{"formula": "rhombohedral ZnAl", "sg": "R-3m", "xc": "r²SCAN", "absorptive part of the interband relative permittivity at 0.5 eV": 34, "absorptive part of the interband relative permittivity at 0.75 eV": 35, "absorptive part of the interband relative permittivity at 1 eV": 45, "absorptive part of the interband relative permittivity at 1.25 eV": 23, "absorptive part of the interband relative permittivity at 1.5 eV": 17, "absorptive part of the interband relative permittivity at 2 eV": 31}
{"formula": "CrRhCl6", "sg": "C2", "xc": "HSE", "calculated Eg [eV]": 3.33}
{"formula": "CeHoH2I4", "sg": "P-6m2", "xc": "r2SCAN+rVV10", "dNN(Ce–H) [angstrom]": 2.34, "dNN(Ho–H) [angstrom]": 2.34, "dNN(Ho–I) [angstrom]": 3.12, "dNN(Ce–I) [angstrom]": 3.21}
{"formula": "Ba2Pd6InAl", "sg": "C2/m", "xc": "r²SCAN", "In 5p electron count per atom (filled states)": 2.2, "In 5p-band center vs. EF (occupied states) [eV]": -2.40, "Al 3p electron count per atom (filled states)": 2.1, "Al 3p-band center vs. EF (occupied states) [eV]": -2.67}